Calculated properties

PtAl (P213), interstitial Cl by RPBE + defect scattering theory (remark: not checked against measurements; only the initial slope, as a whole at.% may add far less; a host atom left its site as it relaxed) -> residual resistivity in the dilute limit 128 μΩ cm per at.%
an adlayer of SiCl on Mo(110), 1.12 nm² cell by RPBE//rev-vdW-DF2 (remark: at best metastable in rev-vdW-DF2) -> mean formation energy per adsorbate (0.9 per nm², against SiH4(g), HCl(g) and H2(g)) -2.03 eV, mean formation energy per adsorbate (12.5 per nm², against SiH4(g), HCl(g) and H2(g)) -0.70 eV
Zn,O-codoped wurtzite AlN with 2.08% of the cation sites occupied by Zn and 2.08% of the anion sites by O, stress-free, one quasi-random Al47ZnN47O cell, lowest unconstrained path found for polarization reversal in 48 formula units by r2SCAN (remark: not checked against measurements) -> switching barrier 88.2 meV per formula unit
NO adsorbed on the Co/Si termination of CoSi(100) by rev-vdW-DF2 -> shortest bond from adsorbate N to surface Co 1.65 Å, N-O bond length within the adsorbate 1.17 Å
amorphous SiO2 of low density, one Cl2 molecule by r²SCAN on r²SCAN+rVV10 geometries (remark: not checked against measurements; the glass is a bond-switching model) -> barrier to permeation (highest point of the easiest path through the glass, relative to the free gas, median over 5 cells) 0.26 eV, barrier to diffusion (highest point of the easiest path through the glass, relative to the lowest site, median over 5 cells) 0.46 eV
MoPt (Pmma) by RPBE + Boltzmann transport (remark: the same calculation in r2SCAN missed its lab check) -> phonon-limited resistivity at 673 K (along a) 45.6 μΩ cm, phonon-limited resistivity at 673 K (along b) 40.2 μΩ cm, phonon-limited resistivity at 673 K (along c) 82.4 μΩ cm, phonon-limited resistivity at 673 K (averaged over directions) 50.9 μΩ cm
underdense amorphous InGaZnO4 of density 4.75 g/cm³, Ga atom (neighbours O at 1.80, 1.86 and 1.97 Å; H at 1.56 Å; nearest metal Zn at 2.78 Å; 1.56 Å from the defect) at interstitial H (charge -1; as H on metal; nearest metals Ga at 1.6 Å, Zn at 2.4 Å, Ga at 3.3 Å, Zn at 3.4 Å and Zn at 3.5 Å) by HSE06 on r²SCAN geometries (remark: such values missed their lab check; a learned potential made the glass; usually not the lowest form at this charge) -> quadrupole coupling C_Q of ⁷¹Ga 29.6 MHz, field-gradient asymmetry η 0.53
the fourth transition state in the aqueous cleavage of the Si-O bond of Si(OH)2-O in the ring Si(OH)2O(SiH2O) (a cluster model of strained SiO2) by OH⁻, 3 further explicit waters, etchant at 1 mol/L, associative path; at this point: Si-O breaks by ωB97M-V/SMD//B3LYP-D4 -> Si-O Wiberg bond order (bond to the leaving group) 0.29, intrinsic atomic orbital charge on the central Si 1.87 e, intrinsic atomic orbital charge on the leaving O -1.06 e
wurtzite AlN with Mg on 8.33% of the cation sites and Zr on 8.33% of the cation sites, (0001) film at 0% biaxial strain, one quasi-random Al40Mg4Zr4N48 cell by r2SCAN (remark: the same calculation in HSE06 missed its lab check) -> calculated band gap (counting any defect levels) 2.94 eV
amorphous multicomponent oxide with In, Ga and Zn cations in a mole ratio of 2:2:1, Ga atom (bonded to 4 O; 2.29 Å from the defect) at interstitial H (charge -1; as a hydroxyl; nearest metals Ga at 2.3 Å, In at 2.6 Å, In at 2.7 Å, Ga at 2.7 Å and In at 2.9 Å) by LAK on r²SCAN geometries (remark: such values missed their lab check; a learned potential made the glass; the structure isn't a minimum in HSE06; metals trap two of the electrons, and in HSE06 such forms are almost never as stable as charge +1) -> quadrupole coupling C_Q of ⁷¹Ga -8.5 MHz
gas-phase dissociative ionization e⁻ + SiMe2F2 → SiMe2F⁺ + F + 2 e⁻ by PBE0-D3(BJ)//ωB97X-D3(BJ) (remark: not checked against measurements) -> thermochemical threshold energy at 0 K 13.55 eV
the gas-phase reaction Rh(EtCp)(chd) → Rh(chd) + EtCp, chd: 1,3-cyclohexadiene by a collision-limit estimate on PBE0-D3(BJ) (remark: not checked against measurements; a structure keeps a stray imaginary mode) -> log10 of an upper bound on the high-pressure rate constant in s⁻¹ (200 °C) -26.5, log10 of an upper bound on the high-pressure rate constant in s⁻¹ (300 °C) -18.1, log10 of an upper bound on the high-pressure rate constant in s⁻¹ (400 °C) -12.2
polar orthorhombic (Pca21) ZrO2 with Ce on 6.25% of the cation sites, (111) film at -1% biaxial strain, one quasi-random Zr30Ce2O64 cell, uniform polarization reversal with oxygen crossing the cation planes, through Pbcm by HSE06 on r²SCAN+rVV10 geometries -> calculated band gap (at the transition state) 4.07 eV
surface reaction ZnCl(ads) → Zn(ads) + Cl(ads) on Cu(111) by r²SCAN+rVV10//rev-vdW-DF2 (remark: the same calculation in rev-vdW-DF2 missed its lab check) -> activation barrier from the adsorbed reactant 0.24 eV
aqueous Si(OH)3-OSiF3 + OH⁻ reaction (Si–O cleavage, SiO2 cluster model), 3 further explicit waters, etchant at 1 mol/L, associative path by ωB97M-V/C-PCM//B3LYP-D4 (remark: this method missed its lab check) -> Gibbs energy of the reactant complex relative to the separated reactants (25 °C) -27.9 kJ/mol, Gibbs energy of the first transition state relative to the separated reactants (Si-O forms and 2 H transfers, 25 °C) 18.7 kJ/mol, Gibbs energy of the intermediate relative to the separated reactants (adduct, 25 °C) -28.2 kJ/mol, Gibbs energy of the second transition state relative to the separated reactants (Si-O breaks, 25 °C) -16.1 kJ/mol, Gibbs energy of the product complex relative to the separated reactants (25 °C) -49.9 kJ/mol
H loss from CH3C(CH)N* to give CH2C(CH)N* and H* on the Si-terminated (10-11) facet of hexagonal-phase MoSi2 by rev-vdW-DF2 (remark: not checked against measurements) -> reaction energy (each species adsorbed separately) 0.16 eV
amorphous multicomponent oxide with In, Ga and Zn cations in a mole ratio of 5:1:3, O atom (bonded to 3 In; 3.09 Å from the defect) at interstitial H (charge +1; as a hydroxyl; nearest metals In at 2.5 Å, In at 2.5 Å, In at 3.0 Å, In at 3.0 Å and In at 3.0 Å) by LAK on r²SCAN geometries (remark: such values missed their lab check; a learned potential made the glass) -> quadrupole coupling C_Q of ¹⁷O 5.83 MHz
wurtzite GaN (P63mc), interstitial Ta by HSE06 (remark: a lower state may be missing; spin-orbit coupling matters here, and is left out; less sure for a partly filled d or f shell; the host's gap may be too narrow; the guest may have taken a host atom's site; this method missed its lab check) -> transition level above valence band (+3/+2) 2.27 eV, transition level below conduction band (+3/+2) 0.95 eV, transition level above valence band (+2/+1) 2.89 eV, transition level below conduction band (+2/+1) 0.32 eV
monoclinic gallium sesquioxide, v_Ga–N_O, charge +3, spin 1/2, on the Ga site with 4 O at a mean 1.84 Å and the O site with 3 Ga at a mean 1.91 Å, about Cs symmetry, nucleus: O with 1 N at 1.32 Å, 1.32 Å from the atom with the most spin by HSE06 -> net p spin on the atom (in its PAW sphere) 0.114 electrons
aqueous oxidation of the Si-Si bond of SiH(OSiH3)(SiH3)-SiH3 (a cluster model of silicon's native oxide) by H2O2, 3 further explicit waters, etchant at 1 mol/L, multistep oxidation by ωB97M-V/C-PCM//B3LYP-D4 (remark: this method missed its lab check) -> Gibbs energy of the reactant complex relative to the separated reactants (25 °C) 33.3 kJ/mol, Gibbs energy of the intermediate relative to the separated reactants (adduct, 25 °C) 85.1 kJ/mol, Gibbs energy of the second transition state relative to the separated reactants (Si-O forms, Si-Si breaks, O-O breaks and 2 H transfers, 25 °C) 100.9 kJ/mol, Gibbs energy of the product complex relative to the separated reactants (25 °C) -497.7 kJ/mol
Fd-3m Si_(1−x)Te_x with x = 1.85% (9.2×10²⁰ substitutional Te atoms per cm³), periodic array of neutral dopants, at the undoped r2SCAN lattice, no spin-orbit coupling by HSE06 on r²SCAN geometries (remark: not checked against measurements) -> band velocity relative to the undoped band's (corrected for the array's band folding, at the Fermi surface) 0.92, spectral weight kept by the unfolded band (at the Fermi surface) 74 %, share of the band on Te (at the Fermi surface) 13 %, share of the band on the replaced atom before doping (at the Fermi surface) 1.9 %
Si(100)-(2×1) slab fully F-capped at the dimers, one F per dimer atom, etch step (*Si)SiF3 + HF(g) → *SiH + SiF4(g) (HF breaking the last Si-Si back bond; once the site has reacted with 2 F2), 1.18 nm² cell by transition-state theory on HSE06-D3(BJ)//r²SCAN+rVV10 (remark: r2SCAN+rVV10 missed its lab check on barriers) -> log10 of the rate of crossing the barrier in s⁻¹ (from the gas at 1 Torr, per free site, 25 °C) -20.9, log10 of the rate of crossing the barrier in s⁻¹ (from the gas at 1 Torr, per free site, 250 °C) -10.9, log10 of the rate of crossing the barrier in s⁻¹ (from the gas at 1 Torr, per free site, 600 °C) -5.5, log10 of the rate constant of crossing the barrier in s⁻¹ (from the adsorbed state, 25 °C) -13.6
non-crystalline SiOCN with 11 atom % H (represented by Si40O40N18C10H14), one NH3 molecule, at one cell's bottleneck, in a ring of 10 Si, 3 N and 7 O atoms, centred 2.12 Å from the nearest atom of the undisturbed glass, closest contact H to H 1.96 Å by PBE0-D3(BJ) on r²SCAN+rVV10 geometries (remark: not checked against measurements; the glass is a bond-switching model) -> barrier to permeation (highest point of the easiest path through the glass, relative to the free gas) -0.29 eV, barrier to diffusion (highest point of the easiest path through the glass, relative to the lowest site) 0.38 eV
bare monoclinic WO3(001), ordered monolayer of the phosphonic acid C12H27O3P (R-PO(OH)2 → RPO3H* + H*, R = dodecyl, H* on a surface anion), 1.84 molecules per nm², 1 per cell by rev-vdW-DF2 (remark: protons moved, so the layer isn't quite the equation's product) -> number of gauche bonds in the tails 0 per cell, mean number of bonds to the surface 1 per molecule, bond length from the molecule's O to the surface's W 2.12 Å